Simulation summary

DFT-r2SCAN gives TiPd3Si3 [P21/m] (no spin) a formation energy from the elements of -0.6 eV atom⁻¹.
r2SCAN+U gives triclinic Y3NiO6 [P-1] a formation energy from the elements of -3.2 eV atom⁻¹.
r2SCAN+rVV10 gives orthorhombic ordered ZnTe0.5S0.5 [Pca21] a formation energy from the elements of -0.7 eV atom⁻¹.
DFT-r2SCAN predicts that Pt4Ge5 [Pnma] has a formation energy from the elements of -0.4 eV atom⁻¹.
DFT-r2SCAN gives orthorhombic Na3Mn2P3 [Imma] a formation energy from the elements of -0.6 eV atom⁻¹.
r2SCAN+rVV10 gives tetragonal lithium aluminum telluride [I-42d] a formation energy from the elements of -0.8 eV atom⁻¹.
r2SCAN+rVV10 gives triclinic Sn3Se7 [P1] a formation energy from the elements of -0.4 eV atom⁻¹.
r2SCAN+rVV10 predicts that BiSc3F6 [Cmcm] has a formation energy from the elements of -3.5 eV atom⁻¹.
DFT-r2SCAN gives LuFe2Zn4 [I4/mmm] a formation energy from the elements of -0.2 eV atom⁻¹.
r2SCAN+rVV10 gives hexagonal YRu3P4 [P-6m2] a formation energy from the elements of -0.5 eV atom⁻¹.
r2SCAN+rVV10 predicts that Ti3AuSb5 [Pmmn] has a formation energy from the elements of -0.4 eV atom⁻¹.
SCAN predicts that orthorhombic cesium strontium iodide [Cmcm] has a formation energy from the elements of -1.9 eV atom⁻¹.
r2SCAN+rVV10 predicts that monoclinic AgBi2Te4 [C2/m] has a formation energy from the elements of -0.2 eV atom⁻¹.
r2SCAN+U gives FeO [Immm] a formation energy from the elements of -1.4 eV atom⁻¹. In experiments on FeO (Fm-3m), the formation enthalpy is -64.62 kcal/mol (298 K).
r2SCAN+rVV10 gives trigonal CuTa2Se4 [P3m1] (non-spin-polarized) a formation energy from the elements of -0.8 eV atom⁻¹.
DFT-r2SCAN predicts that rhombohedral GdPaO4 [R-3m] has a formation energy from the elements of -4.0 eV atom⁻¹.